Simulation summary

Task: estimate the PBEsol on r2SCAN+rVV10 geometries result for a free-standing (010) slab of polar orthorhombic (Pca21) ZrO$_2$ with 6 cation layers (polar c direction, nothing adsorbed, each 54 Å² 2×1 cell with 1 O vacancy and 2 Y in place of Zr, Y in the top cation plane) (remark: the same calculation in r2SCAN+rVV10 missed its lab check; the doped film is only metastable with the dopants in the middle; includes a rearrangement of a face with the dopants in the middle).
Answer: Y segregation energy relative to the slab centre (negative if favourable) 0.179 eV per Y